orthorhombic SrPbO3 (Pnma) | r2SCAN + spin-orbit coupling (remark: The undoped crystal's own electrons and holes change the coefficient by 10 μV/K or more up to 10¹⁹ per cm³ at 900 K, and the second set's often at heavier doping and lower temperature too. Those values hang on the gap, and on giving electrons and holes the same relaxation time. r2SCAN usually makes a gap too narrow. HSE06 gives these bands a gap of 1.36 eV) | intrinsic electrical conductivity divided by the relaxation time at 600 K: 0.00063 ×10¹⁸ per Ω m s | intrinsic electrical conductivity divided by the relaxation time at 900 K: 0.029 ×10¹⁸ per Ω m s
HgAl$_2$S$_4$ (I-4, no. 82), n-type carriers | HSE06 + spin-orbit coupling | maximum PF/τ at 600 K with a Seebeck coefficient of at least 100 μV/K in magnitude: 6.0 ×10¹⁰ W/(m K² s) | maximum PF/τ at 900 K with a Seebeck coefficient of at least 100 μV/K in magnitude: 12 ×10¹⁰ W/(m K² s)
Na$_2$TeO$_3$ (P2$_1$/c, no. 14), temp. 300 K | r²SCAN | cubic anharmonic force as a percentage of the harmonic force at classical thermal displacements: 19 | percentage of the inverse lifetime of heat-carrying phonons due to four-phonon collisions: 13 | percentage of κ$_{lat}$ carried by phonon coherences: 17
GeSiO4 (P3121) | r²SCAN (remark: without LO-TO splitting) | ω$_{max}$(Γ): 1121 cm-1
Cu2GaBSe4 (I-4) | r²SCAN | average second-order on-site IFC of Cu atoms: 68 N/m | average second-order on-site IFC of Ga atoms: 156 N/m | average second-order on-site IFC of B atoms: 176 N/m | average second-order on-site IFC of Se atoms: 172 N/m
Hf$_3$GaC (Cmcm, no. 63) | r²SCAN | Hf-projected mean phonon frequency: 130 cm-1 | Ga-projected mean phonon frequency: 167 cm-1 | C-projected mean phonon frequency: 552 cm-1
InSb$_2$Se (C2/m, no. 12) | r2SCAN+rVV10 | total DOS at the Fermi energy calculated with SOC: 0.02 per eV per atom
Zn3(BO3)(PO4) (Cm) | r²SCAN | linear strain along a (%) per 1% increase in volume: 0.25 | relative change in lattice constant b (%) for a volume expansion of 1%: 0.40 | percentage lattice strain Δc/c at 1% volume dilatation: 0.33